Simulation summary

1. NaSr2AcO4 in P2/m: r2SCAN meta-GGA Bader volume averaged over Na sites 9.2 Å3, Bader volume averaged over Sr sites 17.0 Å3, Bader volume averaged over Ac sites 22.3 Å3, Bader volume averaged over O sites 18.1 Å3
2. Ca4As2N in I4/mmm: r2SCAN meta-GGA Bader volume averaged over Ca sites 14.1 Å3, Bader volume averaged over As sites 44.4 Å3, Bader volume averaged over N sites 17.6 Å3
3. CaRhAl4 in Pmma: r2SCAN meta-GGA Bader volume averaged over Ca sites 14.0 Å3, Bader volume averaged over Rh sites 37.2 Å3, Bader volume averaged over Al sites 14.8 Å3
4. Y3P2Te in P-3m1: r2SCAN meta-GGA Bader volume averaged over Y sites 15.7 Å3, Bader volume averaged over P sites 31.4 Å3, Bader volume averaged over Te sites 39.5 Å3
5. MgZr6In in Pm-3: r2SCAN meta-GGA Bader volume averaged over Mg sites 6.8 Å3, Bader volume averaged over Zr sites 24.1 Å3, Bader volume averaged over In sites 29.6 Å3
6. Sc2Ru5AlSi2 in P4/mbm: r2SCAN meta-GGA Bader volume averaged over Sc sites 10.3 Å3, Bader volume averaged over Ru sites 20.2 Å3, Bader volume averaged over Al sites 6.7 Å3, Bader volume averaged over Si sites 9.8 Å3
7. Y4Ni3In16 in P4/mmm: r2SCAN meta-GGA Bader volume averaged over Y sites 17.3 Å3, Bader volume averaged over Ni sites 16.0 Å3, Bader volume averaged over In sites 25.0 Å3
8. Hf2MnGe2 in C2/m: r2SCAN meta-GGA Bader volume averaged over Hf sites 15.7 Å3, Bader volume averaged over Mn sites 13.6 Å3, Bader volume averaged over Ge sites 20.5 Å3
9. CoNi4Al5 in P4/mmm: r2SCAN meta-GGA Bader volume averaged over Co sites 18.2 Å3, Bader volume averaged over Ni sites 17.6 Å3, Bader volume averaged over Al sites 5.6 Å3
10. IrTeSe4 in C2/m: r2SCAN+rVV10 Bader volume averaged over Ir sites 17.7 Å3, Bader volume averaged over Te sites 22.6 Å3, Bader volume averaged over Se sites 24.4 Å3
11. Ti2Cr4Zn3C3 in C2/c: r2SCAN meta-GGA Bader volume averaged over Ti sites 10.3 Å3, Bader volume averaged over Cr sites 10.1 Å3, Bader volume averaged over Zn sites 17.0 Å3, Bader volume averaged over C sites 10.5 Å3
12. Hf2VRu5B2 in P4/mbm: r2SCAN meta-GGA Bader volume averaged over Hf sites 12.1 Å3, Bader volume averaged over V sites 9.5 Å3, Bader volume averaged over Ru sites 16.5 Å3, Bader volume averaged over B sites 7.7 Å3
13. CoNiZnAl in P4mm: r2SCAN meta-GGA Bader volume averaged over Co sites 15.1 Å3, Bader volume averaged over Ni sites 14.7 Å3, Bader volume averaged over Zn sites 11.3 Å3, Bader volume averaged over Al sites 5.3 Å3
14. C13H15N5O2S in P-1: r2SCAN+rVV10 Bader volume averaged over C sites 8.6 Å3, Bader volume averaged over H sites 5.9 Å3, Bader volume averaged over O sites 15.5 Å3, Bader volume averaged over N sites 14.3 Å3, Bader volume averaged over S sites 31.1 Å3
15. VO(H2PO2)2·H2O in C2/c: r2SCAN+U+rVV10 Bader volume averaged over V sites 7.3 Å3, Bader volume averaged over H sites 6.4 Å3, Bader volume averaged over P sites 4.7 Å3, Bader volume averaged over O sites 15.6 Å3
16. barium diselenide (BaSe2) in C2/m: r2SCAN+rVV10 Bader volume averaged over Ba sites 27.6 Å3, Bader volume averaged over Se sites 33.8 Å3